First-principles data

| Compound | Symmetry | System | Functional | Remark | Result |
|---|---|---|---|---|---|
| Mg3YZn3 | P63/m | (0001) surface, 4.5 Å film | r2SCAN+D3(BJ)-ATM | doubtful | near-Fermi-level density of states (DOS, window half-width ≈ 0.2 eV) 0.438 states/eV per atom |
| Hf4ZrS8Te2 | P3m1 | neutral vacant S site (Va_S) (site 4 of 8), supercell size: 45 atoms | r2SCAN+D3(BJ) | - | near-Fermi-level density of states (DOS, window half-width ≈ 0.4 eV) 0.310 states/eV per atom |
| Cu-Ag-Al compound CuAg5Al9 | C2 | - | PET-OMAD-S (machine-learned potential) | - | B_0 98 GPa |
| Ta2NbRu | Fm-3m | neutral Nb vacancy, 32-atom cell | rev-vdW-DF2 | - | near-Fermi-level density of states (DOS, window half-width ≈ 0.4 eV) 0.676 states/eV per atom |
| V-W-Mo compound V3W2Mo3 | Immm | (100) surface, d_slab = 6.1 Å | r2SCAN | - | vacuum work function 4.09 eV |
| Li2CuAs | Cmcm | - | PET-MAD-S 1.6 (machine-learned potential) | - | E_form -0.57 eV per atom |
| Rh2NiGe | Fm-3m | - | PBEsol | - | stiffness matrix element C12 235.5 GPa; stiffness matrix element C44 112.2 GPa; largest on-site spin moment 0.534 μB; Poisson's ratio (Voigt–Reuss–Hill average) 0.415 |
| barium manganese iron arsenide BaMnFeAs2 | I-4m2 | - | PET-OMat-S (machine-learned potential) | doubtful: it relaxed to a cell whose proportions differ from the given one's by over 8% | stiffness matrix element C44 39.51 GPa; Poisson's ratio (Voigt–Reuss–Hill average) 0.204; v_L (polycrystal) 3.981 km/s; polycrystalline transverse sound velocity 2.428 km/s; θ_D^el 289.9 K |